First-principles data

strained cells' levels (r2SCAN, without spin-orbit coupling) predicts that B3 ZnO has a CBM deformation potential E_def of 3.7 eV.
strained cells' levels (r2SCAN, without spin-orbit coupling) predicts that orthorhombic BiCd2O6As (Cmc21) has a CBM deformation potential E_def of 2.5 eV.
strained cells' levels (r2SCAN, without spin-orbit coupling) predicts that monoclinic ZnCu2GeTeS3 (Cm) has a CBM deformation potential E_def of 5.5 eV.
strained cells' levels (r2SCAN, without spin-orbit coupling) gives orthorhombic SnZrTe4 (Cmc21) a CBM deformation potential E_def of 1.3 eV.
strained cells' levels (r2SCAN, without spin-orbit coupling) predicts that half-Heusler NiYSb has a CBM deformation potential E_def of 0.9 eV.
strained cells' levels (r2SCAN, without spin-orbit coupling) predicts that tetragonal CdCuAgSiSe4 (I-4) has a CBM deformation potential E_def of 5.3 eV.
strained cells' levels (r2SCAN, without spin-orbit coupling) predicts that monoclinic AlCd2AgSe2S2 (Cm) has a CBM deformation potential E_def of 4.0 eV.
strained cells' levels (r2SCAN, without spin-orbit coupling) gives orthorhombic La2Sr2O5 (Cmce) a CBM deformation potential E_def of 1.9 eV.